Simulation summary

## B1 MgO, nitrogen-sodium pair (N_{O}–Na_{Mg}), charge -1, spin 1/2, about C4v symmetry, nucleus: Na with 5 O at 2.19 to 2.22 Å and 1 N at 2.21 Å, part of the defect, 2.21 Å from the atom with the most spin
HSE06 results
²³Na quadrupolar coupling constant C_Q: 1.70 MHz
EFG asymmetry parameter η: 0.00
N↑ − N↓ in the atom's Voronoi cell: 0.035 electrons
integrated s spin density inside the atomic PAW sphere: 0.004 electrons
p-orbital spin population in the atom's PAW sphere: 0.009 electrons